Simulation summary

compound  space group  case  functional  Hill-averaged shear modulus GH [GPa]  VRH-averaged elastic modulus E [GPa]  isotropic Poisson ratio (VRH)  longitudinal sound speed in the polycrystalline material [km s⁻¹]  polycrystalline transverse sound velocity [km s⁻¹]  θD from elastic constants [K]
Rh-Cu compound Rh5Cu3  No. 65  on the lattice of Pt5Cu3  MACE-MPA-0 (machine-learned potential)  63.39  164.1  0.294  4.613  2.490  340.8
HHgOF  No. 31  -  SevenNet-0 (machine-learned potential)  6.76  19.53  0.444  2.976  0.942  136.2